First-principles data

With DFT (r2SCAN), we obtain for Y8CuAg2 (Cm) a Drude plasma energy ħΩ_p of 1.84 eV, a r.m.s. Fermi speed of 2.23 ×10⁵ m/s, a figure of merit ρ0λ of 34.8 ×10⁻¹⁶ Ω m², a lowest Drude plasma frequency of 1.34 eV, a largest principal plasma frequency of 2.40 eV and a product of resistivity and electron mean free path along the most favourable axis of 23.4 ×10⁻¹⁶ Ω m². Calculations on BiY₂ (P4/nmm, tetragonal) with r²SCAN+rVV10 yield a Drude plasma energy ħΩ_p of 2.90 eV, a r.m.s. Fermi speed of 3.95 ×10⁵ m/s, a figure of merit ρ0λ of 23.7 ×10⁻¹⁶ Ω m², a lowest Drude plasma frequency of 1.43 eV, a largest principal plasma frequency of 3.40 eV and a product of resistivity and electron mean free path along the most favourable axis of 17.5 ×10⁻¹⁶ Ω m². With r²SCAN+rVV10, we obtain for EuLiBr₄ (I4₁/a, tetragonal) a Drude plasma energy ħΩ_p of 0.64 eV, a r.m.s. Fermi speed of 0.89 ×10⁵ m/s, a figure of merit ρ0λ of 121 ×10⁻¹⁶ Ω m², a lowest Drude plasma frequency of 0.47 eV, a largest principal plasma frequency of 0.89 eV and a product of resistivity and electron mean free path along the most favourable axis of 72.4 ×10⁻¹⁶ Ω m². With DFT (r2SCAN), we obtain for Pd₆La₂B (R3̄m, rhombohedral) a Drude plasma energy ħΩ_p of 3.07 eV, a r.m.s. Fermi speed of 5.13 ×10⁵ m/s, a figure of merit ρ0λ of 28.8 ×10⁻¹⁶ Ω m², a lowest Drude plasma frequency of 2.75 eV, a largest principal plasma frequency of 3.22 eV and a product of resistivity and electron mean free path along the most favourable axis of 25.2 ×10⁻¹⁶ Ω m².